Calculated properties

DFT-HSE06 gives Zr2AlO5 (Cmcm) (remark: doubtful: it includes the strain energy of another functional's geometry) a formation energy of -3.2 eV per atom.
DFT-HSE06 gives FeIrNi6 (P4/mmm) (remark: doubtful) a formation energy of -0.1 eV per atom.
OFR2 predicts that CrTa2NbN4 (R3m) (remark: doubtful: it includes the strain energy of another functional's geometry) has a formation energy of -1.0 eV per atom.
DFT-r2SCAN predicts that Hg3BeS2Se2 (Cmm2) has a formation energy of -0.4 eV per atom.
PET-OMAD-S (machine-learned potential) predicts that RbKC2 (Cc) has a formation energy of 0.4 eV per atom.
DFT-r2SCAN gives RbVCl6 (C2/m) a formation energy of -1.5 eV per atom.
PET-OMat-S (machine-learned potential) gives Fe7Co3PdNi3 (P4mm) a formation energy of 0.0 eV per atom.
DFT-r2SCAN gives CaTl2I4 (C2/m) a formation energy of -1.4 eV per atom.
DFT (LDA) predicts that CsGaCl3 (Fm-3m) has a formation energy of -1.6 eV per atom.
DFT-r2SCAN predicts that Y3As2Bi (P-3m1) has a formation energy of -1.6 eV per atom.
DFT-PBEsol gives Eu2BiSb2 (Immm) a formation energy of -0.9 eV per atom.
DFT-r2SCAN predicts that SrCu2O3 (Cmmm) has a formation energy of -1.5 eV per atom.